Q: What does HSE06 on r2SCAN geometries give for an In atom (bonded to 5 O at 2.06 to 2.36 Å) in low-density a-InGaZnO4 (ρ = 5.24 g/cm³) (non-defective cell, melt-quench realization 3) (remark: such values missed their lab check, which had only other elements; a learned potential made the glass)?
A: The indium-115 quadrupolar coupling C_Q is 224 MHz.